We ran DLPNO-CCSD(T)/CBS//B3LYP-D4 plus ωB97M-V/SMD solvation on aqueous-phase scission of the indium–phosphorus bond in In(OH)2(H2O)-PH2 (a molecular model for InP) by the OH⁻ ion (2 additional explicit solvent waters, etchant standard state 1 mol/L, alternative (non-minimum) pathway, hydrolytic) (remark: this method missed its lab check; the vibrations don't confirm a saddle; the metal has fewer neighbors than in many solids, so may react far more easily than its film; the metal may hold too few waters; ωB97M-V's barriers on metals are below measured ones) and found that its ΔG‡ at 25 °C (maximum rise in G from the reactants or any prior minimum) is 119.4 kJ/mol.
We ran r2SCAN on a nearest-neighbor Cd_Ga–Ga_i pair in GaN (gallium nitride) (q = 0) and found that its Bader effective charge of an individual Ga atom at a distance of 1.4 Å from the defect center is 0.81 e, its average partial charge from Bader analysis of 2 nitrogen atoms 1.7 Å away from the defect center is -1.61 e, its Bader effective charge of an individual N atom at a distance of 2.7 Å from the defect center is -1.65 e, its average partial charge from Bader analysis of 2 gallium atoms 2.7 Å away from the defect center is 1.58 e, its average partial charge from Bader analysis of 2 gallium atoms 2.8 Å away from the defect center is 1.60 e and its Bader effective charge of an individual N atom at a distance of 2.9 Å from the defect center is -1.60 e.
When an ordered monolayer of the sulfonic acid C8H18O3S (R-SO3H → RSO3* + H*, R = octyl, H* on a surface anion) on adsorbate-free AlN(10-10) (3.24 molecules/nm², 1 per cell) is calculated with optB88-vdW on rev-vdW-DF2 geometries (remark: not checked against measurements), the reaction energy per molecule relative to the uncoated surface and gas-phase molecules (negative = favorable) is -5.96 eV.
We ran r2SCAN on an O atom (neighbours Ga at 1.86 Å (which has 4 O), Ga at 1.90 Å (5 O), Ga at 2.02 Å (6 O)) in amorphous form of Ga2O3 (undefected host, quenched structure no. 8) (remark: not checked against measurements; a learned potential made the glass) and found that its initial-state O 1s core-level binding energy shift relative to the O average in the defect-free film is 0.05 eV.
When the gas-phase oxidative addition WCp2 + HI → WHCp2I is calculated with ωB97X-D3(BJ), the reaction entropy change ΔS at 298 K and a pressure of 1 bar is -164.0 J/(mol K) and the zero-point vibrational energy contribution to the heat of reaction is 20.7 kJ/mol.
We ran r2SCAN on Cl at a vacancy trap on the Ta sublattice of hexagonal Ta2AlC (tantalum aluminum carbide) in P6_3/mmc (Cl adjacent to 3 Al and 1 Ta, including the cost of creating the vacancy, HCl as Cl source with H2 as by-product, elemental reservoir for the removed Ta) (remark: not checked against measurements) and found that its solution energy E_sol excluding zero-point energy is 4.77 eV and its heat of solution with zero-point correction is 4.76 eV.
We ran r2SCAN ΔSCF on r2SCAN+rVV10 geometries on a surface Hf atom (bonded to 7 O, and to F of the adsorbate; 3.8 Å below the adsorbate-free surface's top heavy atom) beside intact adsorbed BF3 on a-HfO2 (6.7 F/nm²) (surface coverage 0.84 nm⁻²) (remark: its lab check passed, but had no case like this; one small patch, and a learned potential made the glass; the surface is metastable, as it has a lower form; less sure for a transition metal in a compound) and found that its Hf 4f7/2 core-level shift with respect to the substrate line is 0.70 eV, its Hf 4f7/2 XPS shift due to initial-state effects, measured from the substrate's own peak is 0.67 eV and its final-state contribution to the Hf 4f7/2 core-level shift relative to the substrate peak is 0.03 eV.
We ran transition-state theory on r2SCAN+rVV10 on one CH4 molecule in amorphous GeS2 network (at one cell's bottleneck, in a ring of 12 Ge and 12 S atoms, centred 2.61 Å from the nearest atom of the undisturbed glass, closest contact H to S 2.55 Å) (remark: not checked against measurements; a learned potential made the glass; uncertain by an order of magnitude or more; a real film may be far more permeable) and found that its log10 P at 25 °C for that cell (dilute-gas permeability P in mol/(m·s·Pa)) is -19.8, its log10 P at 200 °C for that cell (dilute-gas permeability P in mol/(m·s·Pa)) is -17.7 and its log10 P at 400 °C for that cell (dilute-gas permeability P in mol/(m·s·Pa)) is -16.5.